First-principles data

We ran ωB97M-V//ωB97X-D3(BJ) on the initial complex formed between RhCl(PF3) and PH3 in the gas phase before the oxidative-addition step that yields RhH(PH2)Cl(PF3) (triplet electronic state) (remark: not checked against measurements) and found that its enthalpy at 298 K relative to the separated reactants is -91.9 kJ/mol. When the reactant complex of the gas-phase oxidative addition NbCp(CO)3 + SiH2Cl2 → Nb(SiH2Cl)CpCl(CO)3 (singlet) is calculated with PBE0-D3(BJ)//ωB97X-D3(BJ) (remark: not checked against measurements), the enthalpy at 298 K relative to the separated reactants is -113.9 kJ/mol.